First-principles data

CoPt3 (Pmmm, no. 47) by r²SCAN → ε2 at 0.5 eV excluding the intraband (Drude) term 95, ε2 at 0.75 eV excluding the intraband (Drude) term 80, ε2 at 1 eV excluding the intraband (Drude) term 64, ε2 at 1.25 eV excluding the intraband (Drude) term 49, ε2 at 1.5 eV excluding the intraband (Drude) term 39, ε2 at 2 eV excluding the intraband (Drude) term 27
Pt2AuZn2 (P4/mbm) by r²SCAN → ε2 at 3 eV excluding the intraband (Drude) term 9.1, ε2 at 5 eV excluding the intraband (Drude) term 6.3
Sr2Au3Zn4Sn (P-4m2) by r²SCAN → ε2 at 0.5 eV excluding the intraband (Drude) term 68, ε2 at 0.75 eV excluding the intraband (Drude) term 36, ε2 at 1 eV excluding the intraband (Drude) term 28, ε2 at 1.25 eV excluding the intraband (Drude) term 27, ε2 at 1.5 eV excluding the intraband (Drude) term 28, ε2 at 2 eV excluding the intraband (Drude) term 21
BrCl2CrTl (P4/mmm, no. 123) by r2SCAN+U+rVV10 → ε2 at 3 eV excluding the intraband (Drude) term 0.08, ε2 at 5 eV excluding the intraband (Drude) term 3.1
Zr5Sn3Sb (P63/mcm) by r²SCAN → ε2 at 0.5 eV excluding the intraband (Drude) term 43, ε2 at 0.75 eV excluding the intraband (Drude) term 40, ε2 at 1 eV excluding the intraband (Drude) term 33, ε2 at 1.25 eV excluding the intraband (Drude) term 26, ε2 at 1.5 eV excluding the intraband (Drude) term 22, ε2 at 2 eV excluding the intraband (Drude) term 17
AgAuSb2Sr2 (P-6m2, no. 187) by r2SCAN+rVV10 → ε2 at 0.5 eV excluding the intraband (Drude) term 9.3, ε2 at 0.75 eV excluding the intraband (Drude) term 4.9, ε2 at 1 eV excluding the intraband (Drude) term 4.8, ε2 at 1.25 eV excluding the intraband (Drude) term 4.6, ε2 at 1.5 eV excluding the intraband (Drude) term 4.8, ε2 at 2 eV excluding the intraband (Drude) term 16
Cu2GeZr (Cmcm, no. 63) by r²SCAN → ε2 at 0.5 eV excluding the intraband (Drude) term 18, ε2 at 0.75 eV excluding the intraband (Drude) term 26, ε2 at 1 eV excluding the intraband (Drude) term 31, ε2 at 1.25 eV excluding the intraband (Drude) term 25, ε2 at 1.5 eV excluding the intraband (Drude) term 27, ε2 at 2 eV excluding the intraband (Drude) term 23
Mg2Rh2Ti (Cmmm, no. 65) by r²SCAN → ε2 at 3 eV excluding the intraband (Drude) term 16, ε2 at 5 eV excluding the intraband (Drude) term 7.2
As3CuPt4Y2 (P-4m2, no. 115) by r²SCAN → ε2 at 3 eV excluding the intraband (Drude) term 12, ε2 at 5 eV excluding the intraband (Drude) term 7.6
YSc2MgIn4 (R-3m) by r²SCAN → ε2 at 3 eV excluding the intraband (Drude) term 13, ε2 at 5 eV excluding the intraband (Drude) term 7.1
Mo2Ta8W (C2/m, no. 12) by r²SCAN → ε2 at 3 eV excluding the intraband (Drude) term 18, ε2 at 5 eV excluding the intraband (Drude) term 17
MgNi4Rh (F-43m) by r²SCAN → ε2 at 0.5 eV excluding the intraband (Drude) term 108, ε2 at 0.75 eV excluding the intraband (Drude) term 67, ε2 at 1 eV excluding the intraband (Drude) term 46, ε2 at 1.25 eV excluding the intraband (Drude) term 28, ε2 at 1.5 eV excluding the intraband (Drude) term 23, ε2 at 2 eV excluding the intraband (Drude) term 21
In2Pd3Sb (Cmcm, no. 63) by r²SCAN → ε2 at 3 eV excluding the intraband (Drude) term 9.4, ε2 at 5 eV excluding the intraband (Drude) term 6.1
As2La4SbSe (P2/m, no. 10) by r2SCAN+rVV10 → ε2 at 0.5 eV excluding the intraband (Drude) term 1.2, ε2 at 0.75 eV excluding the intraband (Drude) term 0.52, ε2 at 1 eV excluding the intraband (Drude) term 0.44, ε2 at 1.25 eV excluding the intraband (Drude) term 1.0, ε2 at 1.5 eV excluding the intraband (Drude) term 2.7, ε2 at 2 eV excluding the intraband (Drude) term 6.6
ordered Ta0.5Nb0.5W2Mo (P-4m2, no. 115) by r²SCAN → ε2 at 3 eV excluding the intraband (Drude) term 23, ε2 at 5 eV excluding the intraband (Drude) term 24
GeRh3Zn2 (P-3m1, no. 164) by r²SCAN → ε2 at 0.5 eV excluding the intraband (Drude) term 51, ε2 at 0.75 eV excluding the intraband (Drude) term 20, ε2 at 1 eV excluding the intraband (Drude) term 20, ε2 at 1.25 eV excluding the intraband (Drude) term 20, ε2 at 1.5 eV excluding the intraband (Drude) term 21, ε2 at 2 eV excluding the intraband (Drude) term 18
Pd5CuAg2 (I4/mmm) by r²SCAN → ε2 at 3 eV excluding the intraband (Drude) term 9.2, ε2 at 5 eV excluding the intraband (Drude) term 4.8
InNi2RuSc4 (R-3m, no. 166) by r²SCAN → ε2 at 0.5 eV excluding the intraband (Drude) term 86, ε2 at 0.75 eV excluding the intraband (Drude) term 60, ε2 at 1 eV excluding the intraband (Drude) term 23, ε2 at 1.25 eV excluding the intraband (Drude) term 14, ε2 at 1.5 eV excluding the intraband (Drude) term 9.3, ε2 at 2 eV excluding the intraband (Drude) term 12
NbAl2 (Cmmm) by r²SCAN → ε2 at 3 eV excluding the intraband (Drude) term 16, ε2 at 5 eV excluding the intraband (Drude) term 11
Ca2Sn (P63/mmc, no. 194) by r²SCAN → ε2 at 3 eV excluding the intraband (Drude) term 10, ε2 at 5 eV excluding the intraband (Drude) term 6.2
CaZrB4 (P6/mmm) by r²SCAN → ε2 at 0.5 eV excluding the intraband (Drude) term 2.8, ε2 at 0.75 eV excluding the intraband (Drude) term 6.1, ε2 at 1 eV excluding the intraband (Drude) term 8.5, ε2 at 1.25 eV excluding the intraband (Drude) term 14, ε2 at 1.5 eV excluding the intraband (Drude) term 13, ε2 at 2 eV excluding the intraband (Drude) term 9.0
Ga2La2Zn15 (R-3m, no. 166) by r²SCAN → ε2 at 3 eV excluding the intraband (Drude) term 15, ε2 at 5 eV excluding the intraband (Drude) term 6.0
Co3Fe4 (R-3m, no. 166) by r²SCAN → ε2 at 3 eV excluding the intraband (Drude) term 16, ε2 at 5 eV excluding the intraband (Drude) term 5.6
CoIn3 (P42/mnm, no. 136) by r²SCAN → ε2 at 0.5 eV excluding the intraband (Drude) term 54, ε2 at 0.75 eV excluding the intraband (Drude) term 24, ε2 at 1 eV excluding the intraband (Drude) term 15, ε2 at 1.25 eV excluding the intraband (Drude) term 18, ε2 at 1.5 eV excluding the intraband (Drude) term 19, ε2 at 2 eV excluding the intraband (Drude) term 23